Calculated properties

Crystal; Space group; System; Theory; Remark; Ideal shear strength (estimated at r2SCAN's peak strain) [GPa]
SiC; F-43m; in shear on (001) along [100], other stresses relaxed; HSE06 on r²SCAN geometries; the same calculation in r2SCAN missed its lab check; 66.7